DFT results

| Formula | Functional | Remark | Result |
|---|---|---|---|
| single tantalum adatom at the B-type step edge, with its triangular microfacet, on platinum (111) | r2SCAN+rVV10 | this method missed its lab check on barriers; the adatom is metastable, as it's lower once it enters or rearranges the surface; the slab's magnetism may be an artefact | upper-terrace diffusion barrier (hopping) 0.170 eV; step-edge diffusion barrier (hopping along the step's foot) 0.608 eV; descent saddle-point energy for the hop mechanism, relative to the upper-edge adsorption site 1.180 eV; ES barrier for descent by hopping, E_saddle(step) − E_saddle(terrace) 1.255 eV; step-down diffusion barrier via atomic exchange, relative to the upper-edge site 0.078 eV; Schwoebel barrier for exchange at the step edge (descent saddle less terrace saddle) 0.152 eV |
| isolated Pt adatom at the A-type step (square microfacet) of Cu(111) | r2SCAN+rVV10 | this method missed its lab check on barriers; the adatom is metastable, as it's lower once it enters or rearranges the surface | upper-terrace diffusion barrier (hopping) 0.076 eV; step-edge diffusion barrier (hopping along the step's foot) 0.522 eV; descent saddle-point energy for the hop mechanism, relative to the upper-edge adsorption site 1.104 eV; ES barrier for descent by hopping, E_saddle(step) − E_saddle(terrace) 0.895 eV; step-down diffusion barrier via atomic exchange, relative to the upper-edge site 0.105 eV; Schwoebel barrier for exchange at the step edge (descent saddle less terrace saddle) -0.104 eV |
| single Ru adatom at a B step of stepped Ru(0001) (triangular microfacet, every third step-edge site being Ta) | DFT-PBEsol | the same calculation in r2SCAN+rVV10 missed its lab check on barriers; the added element's arrangement is assumed | upper-terrace diffusion barrier (hopping) 0.797 eV; step-edge diffusion barrier (hopping along the step's foot) 0.761 eV; descent saddle-point energy for the hop mechanism, relative to the upper-edge adsorption site 1.066 eV; ES barrier for descent by hopping, E_saddle(step) − E_saddle(terrace) 0.225 eV; step-down diffusion barrier via atomic exchange, relative to the upper-edge site 0.576 eV; Schwoebel barrier for exchange at the step edge (descent saddle less terrace saddle) -0.265 eV |
| single Co adatom at a close-packed step on the Ir(100) surface | r2SCAN+rVV10 | this method missed its lab check on barriers | upper-terrace diffusion barrier (hopping) 0.952 eV; step-edge diffusion barrier (hopping along the step's foot) 0.748 eV; descent saddle-point energy for the hop mechanism, relative to the upper-edge adsorption site 1.174 eV; ES barrier for descent by hopping, E_saddle(step) − E_saddle(terrace) 0.314 eV; step-down diffusion barrier via atomic exchange, relative to the upper-edge site 1.680 eV; Schwoebel barrier for exchange at the step edge (descent saddle less terrace saddle) 0.819 eV |
| single Mg adatom at a close-packed step on the V(110) surface | RPBE | the same calculation in r2SCAN+rVV10 missed its lab check on barriers | upper-terrace diffusion barrier (hopping) 0.042 eV; step-edge diffusion barrier (hopping along the step's foot) 0.071 eV; descent saddle-point energy for the hop mechanism, relative to the upper-edge adsorption site 0.736 eV; ES barrier for descent by hopping, E_saddle(step) − E_saddle(terrace) 0.694 eV; step-down diffusion barrier via atomic exchange, relative to the upper-edge site 0.780 eV; Schwoebel barrier for exchange at the step edge (descent saddle less terrace saddle) 0.738 eV |
| a single Ni adatom at a close-packed step of Nb(110) | r2SCAN+rVV10 | this method missed its lab check on barriers; the slab's magnetism may be an artefact | upper-terrace diffusion barrier (hopping) 0.406 eV; descent saddle-point energy for the hop mechanism, relative to the upper-edge adsorption site 1.057 eV; ES barrier for descent by hopping, E_saddle(step) − E_saddle(terrace) 0.786 eV; step-down diffusion barrier via atomic exchange, relative to the upper-edge site 0.408 eV; Schwoebel barrier for exchange at the step edge (descent saddle less terrace saddle) 0.137 eV |
| single magnesium adatom at the B-type step edge, with its triangular microfacet, on gold (111) | r2SCAN+rVV10 | this method missed its lab check on barriers | upper-terrace diffusion barrier (hopping) 0.104 eV; step-edge diffusion barrier (hopping along the step's foot) 0.195 eV; descent saddle-point energy for the hop mechanism, relative to the upper-edge adsorption site 0.304 eV; ES barrier for descent by hopping, E_saddle(step) − E_saddle(terrace) 0.232 eV; step-down diffusion barrier via atomic exchange, relative to the upper-edge site 0.061 eV; Schwoebel barrier for exchange at the step edge (descent saddle less terrace saddle) -0.011 eV |
| isolated Pd adatom at the A-type step (square microfacet) of Os(0001) | r2SCAN+rVV10 | this method missed its lab check on barriers | upper-terrace diffusion barrier (hopping) 0.246 eV; step-edge diffusion barrier (hopping along the step's foot) 0.718 eV; descent saddle-point energy for the hop mechanism, relative to the upper-edge adsorption site 0.537 eV; ES barrier for descent by hopping, E_saddle(step) − E_saddle(terrace) 0.086 eV |
| single manganese adatom at the B-type step edge, with its triangular microfacet, on hafnium (0001) | RPBE | the same calculation in r2SCAN+rVV10 missed its lab check on barriers; functionals disagree on its spin | upper-terrace diffusion barrier (hopping) 0.093 eV; step-edge diffusion barrier (hopping along the step's foot) 0.139 eV; descent saddle-point energy for the hop mechanism, relative to the upper-edge adsorption site 0.876 eV; ES barrier for descent by hopping, E_saddle(step) − E_saddle(terrace) 0.864 eV; step-down diffusion barrier via atomic exchange, relative to the upper-edge site 0.579 eV; Schwoebel barrier for exchange at the step edge (descent saddle less terrace saddle) 0.567 eV |
| a single Hf adatom at a close-packed step of Mo(110) | DFT-PBEsol | the same calculation in r2SCAN+rVV10 missed its lab check on barriers | upper-terrace diffusion barrier (hopping) 0.353 eV; step-edge diffusion barrier (hopping along the step's foot) 0.517 eV; descent saddle-point energy for the hop mechanism, relative to the upper-edge adsorption site 1.468 eV; ES barrier for descent by hopping, E_saddle(step) − E_saddle(terrace) 1.445 eV; step-down diffusion barrier via atomic exchange, relative to the upper-edge site 0.918 eV; Schwoebel barrier for exchange at the step edge (descent saddle less terrace saddle) 0.895 eV |
| single Ru adatom at a close-packed step on the Ni(100) surface | r2SCAN+rVV10 | this method missed its lab check on barriers; the adatom is metastable, as it's lower once it enters or rearranges the surface | upper-terrace diffusion barrier (hopping) 0.852 eV; step-edge diffusion barrier (hopping along the step's foot) 0.489 eV; descent saddle-point energy for the hop mechanism, relative to the upper-edge adsorption site 1.449 eV; ES barrier for descent by hopping, E_saddle(step) − E_saddle(terrace) 0.805 eV; step-down diffusion barrier via atomic exchange, relative to the upper-edge site 0.737 eV; Schwoebel barrier for exchange at the step edge (descent saddle less terrace saddle) 0.093 eV |